Relaxed structures from a DFT study of these cases:
- a Si vacancy with added H near the interface of Si3N4 on Si(001)
- a Si vacancy near the interface of Si3N4 on Si(001)

They can include metastable forms and reference structures, such as a clean host or a free molecule. Learned potentials proposed many of the starting structures, and made any amorphous part.

A periodic cell (H19N72Si162, charge -3), relaxed in HSE06:
253
Lattice="11.5491 0 0 0 11.5491 0 0.5542 0.4135 28.1478" pbc="T T T"
N 6.882 3.54 0.036
Si 6.561 8.946 0.009
N 11.423 5.013 0.125
N 6.555 10.632 0.114
H 0.111 5.984 0.278
N 4.053 3.936 0.466
N 4.161 0.227 0.568
Si 9.713 0.457 0.789
Si 9.721 8.483 0.945
Si 9.926 4.564 0.981
Si 2.499 3.456 1.141
Si 5.654 3.801 1.21
Si 2.554 11.518 1.226
Si 2.837 7.718 1.343
Si 5.649 11.408 1.4
Si 5.23 7.833 1.546
Si 9.97 2.366 2.212
Si 2.144 5.655 2.348
Si 9.786 6.4 2.372
Si 5.9 5.807 2.51
Si 9.648 10.205 2.476
Si 6 1.911 2.569
Si 2.185 9.638 2.576
Si 2.279 1.8 2.7
Si 5.73 9.677 2.925
Si 8.045 2.153 3.724
Si 0.201 6.051 3.702
Si 0.21 2.142 3.781
Si 7.891 6.047 3.773
Si 0.118 9.877 3.763
Si 3.982 5.767 3.89
Si 7.842 9.844 3.948
Si 4.157 1.923 4.053
Si 3.857 9.732 4.221
Si 0.199 4.099 5.109
Si 7.946 4.071 5.117
Si 0.19 7.922 5.143
Si 0.181 0.217 5.192
Si 7.91 0.262 5.226
Si 7.87 7.882 5.243
Si 4.062 3.92 5.303
Si 3.966 7.696 5.319
Si 4.02 0.118 5.495
Si 9.849 4.045 6.517
Si 9.828 0.168 6.601
Si 2.079 4.021 6.569
Si 6.036 4.021 6.562
Si 2.041 7.839 6.621
Si 5.947 7.833 6.601
Si 9.832 7.851 6.553
Si 2.028 0.194 6.692
Si 6.027 0.177 6.685
Si 9.833 2.137 7.92
Si 9.844 5.938 7.933
Si 2.057 2.142 7.995
Si 5.993 2.134 7.983
Si 2.076 5.922 7.968
Si 5.987 5.922 7.958
Si 5.986 9.749 7.979
Si 2.086 9.76 7.985
Si 9.825 9.758 7.956
Si 4.028 2.138 9.308
Si 7.927 2.132 9.315
Si 4.034 5.943 9.296
Si 7.917 5.935 9.296
Si 7.9 9.73 9.34
Si 4.038 9.766 9.32
Si 11.705 2.133 9.36
Si 0.187 5.918 9.352
Si 0.184 9.734 9.363
Si 4.036 0.172 10.62
Si 7.903 0.17 10.613
Si 11.737 0.16 10.646
Si 4.028 4.054 10.693
Si 7.9 4.054 10.697
Si 4.04 7.833 10.71
Si 7.89 7.801 10.723
Si 11.746 4.04 10.757
Si 11.753 7.807 10.763
Si 2.122 0.185 11.989
Si 5.973 0.204 11.95
Si 5.955 4.057 12.045
Si 9.81 11.657 11.98
Si 2.145 4.044 12.117
Si 9.805 4.051 12.077
Si 2.149 7.826 12.142
Si 5.956 7.806 12.099
Si 9.802 7.779 12.1
Si 5.882 2.113 13.339
Si 9.817 2.052 13.275
Si 5.993 9.834 13.291
Si 2.191 2.074 13.397
Si 9.818 9.741 13.37
Si 2.13 9.841 13.375
Si 2.164 5.909 13.6
Si 5.897 5.887 13.554
Si 9.797 5.901 13.564
Si 7.868 1.993 14.546
Si 11.738 2.024 14.594
Si 4.108 10.052 14.631
Si 7.885 9.74 14.699
Si 11.73 9.77 14.725
Si 4.065 2.043 14.862
Si 7.824 5.825 14.924
Si 11.745 5.923 14.936
Si 4.054 5.865 15.115
Si 4.139 8.165 15.938
Si 7.903 11.715 15.979
Si 11.69 11.731 16.02
Si 7.87 3.717 16.096
Si 11.711 3.826 16.067
Si 0.336 7.935 16.22
Si 7.799 7.852 16.156
Si 3.897 11.739 16.276
Si 3.947 3.731 16.575
H 1.467 11.744 16.68
H 9.663 9.79 17.091
Si 9.768 0.688 17.298
Si 9.819 3.15 17.289
Si 9.791 8.301 17.288
Si 6.007 11.675 17.339
Si 5.905 8.499 17.447
Si 2.413 8.623 17.404
Si 6.139 3.182 17.638
Si 1.707 3.311 17.774
N 6.125 10.098 18.136
N 2.153 10.039 18.207
N 6.28 1.528 18.455
N 1.321 1.853 18.478
N 2.783 7.336 18.549
N 5.659 7.346 18.736
H 6.376 6.629 18.78
H 6.905 10.069 18.799
N 9.803 3.993 18.886
N 6.638 4.309 18.945
N 1.292 4.632 18.949
H 11.596 7.267 18.932
Si 4.18 6.802 19.402
Si 9.992 11.186 19.439
N 4.011 5.075 19.471
N 11.169 9.918 19.466
Si 1.384 7.379 19.553
Si 9.882 8.746 19.597
Si 8.222 4.058 19.661
Si 1.349 10.159 19.652
Si 11.338 4.256 19.774
Si 0.766 1.43 19.992
N 8.781 10.092 20.107
Si 6.41 1.688 20.199
Si 5.363 4.283 20.188
Si 2.433 4.924 20.262
N 10.672 0.872 20.35
H 10.038 1.641 20.523
N 7.808 2.633 20.637
N 1.649 8.772 20.59
N 5.096 2.692 20.705
N 0.499 2.973 20.726
N 1.643 11.572 20.717
N 1.743 6.368 20.854
H 3.986 10.189 20.89
N 9.321 7.79 20.987
H 6.153 8.688 21.023
N 8.372 5.068 21.075
N 4.174 7.165 21.192
N 10.929 5.103 21.288
N 5.998 0.575 21.518
Si 2.597 7.748 21.525
H 6.501 5.772 21.598
Si 8.371 9.242 21.562
N 5.776 5.072 21.681
Si 9.579 6.17 21.661
N 6.642 9.243 21.722
N 3.066 4.388 21.824
N 3.993 10.404 21.888
Si 8.278 3.619 21.992
Si 4.872 1.793 22.149
Si 11.234 3.538 22.069
Si 2.63 11.488 22.148
Si 4.271 5.694 22.192
H 11.617 8.63 22.329
Si 5.703 10.585 22.27
N 3.164 1.581 22.383
N 9.767 2.824 22.404
Si 2.482 3.114 22.823
H 11.008 11.635 22.791
N 11.331 7.995 23.066
N 2.444 8.071 23.131
N 8.971 9.569 23.218
N 0.804 3.081 23.253
N 9.263 6.452 23.405
N 7.976 3.836 23.72
N 5.436 2.034 23.818
Si 9.824 8.113 23.789
N 2.084 10.855 23.775
N 10.884 11.571 23.803
N 8.221 0.966 23.871
Si 9.093 2.445 23.907
N 4.218 5.942 23.916
Si 1.124 7.444 23.931
N 6.061 10.826 23.996
N 1.359 5.805 24.135
H 4.419 7.945 24.249
Si 9.231 11.1 24.16
Si 2.666 9.278 24.287
Si 6.584 0.886 24.431
N 3.073 3.524 24.377
H 0.592 5.288 24.543
Si 8.389 5.356 24.464
Si 2.831 5.197 24.741
N 4.294 8.841 24.707
Si 0.8 11.552 24.743
Si 11.973 2.753 24.855
N 7.032 6.304 24.898
Si 5.486 5.638 25.011
N 10.262 2.535 25.087
Si 4.459 2.794 25.055
N 1.415 8.457 25.324
Si 5.558 9.784 25.273
N 1.285 1.491 25.542
N 10.101 8.411 25.532
N 5.233 4.135 25.789
N 8.808 10.843 25.846
N 11.939 4.081 25.937
N 9.12 4.927 26.009
N 11.883 10.733 26.126
N 6.577 1.007 26.185
Si 11.662 9.056 26.228
N 3.927 1.727 26.312
Si 10.293 3.747 26.253
N 6.986 8.841 26.283
Si 8.826 9.23 26.332
Si 6.761 7.074 26.442
N 2.818 5.326 26.496
N 4.77 10.577 26.533
N 5.189 6.512 26.574
Si 2.31 1.716 26.931
Si 5.044 0.635 26.993
H 4.021 10.05 26.956
Si 8.001 11.934 27.02
Si 4.444 5.052 27.065
Si 1.427 4.567 27.171
H 10.196 3.271 27.636
Si 8.589 5.104 27.674
N 7.775 6.593 27.702
Si 11.996 11.084 27.8
N 9.024 1.317 27.909
N 2.073 3.175 27.947
N 8.847 9.001 28.045
N 11.601 9.266 28.003
N 2.037 11.882 27.992
H 7.776 2.987 28.123
H 8.382 7.327 28.057
H 3.003 8.312 28.064
